Computed values

Ag₃InF₆ (space group R3̄c)
functional: r²SCAN
mean Bader effective charge Q_B of Ag: 0.79 e
mean Bader effective charge Q_B of In: 2.17 e
mean Bader effective charge Q_B of F: -0.76 e